With HSE06+D3, we obtain for 2H-SnS2 (P-3m1) (+1.6% biaxial strain in the (10-10) plane) a volume of 24.0 Å³/atom.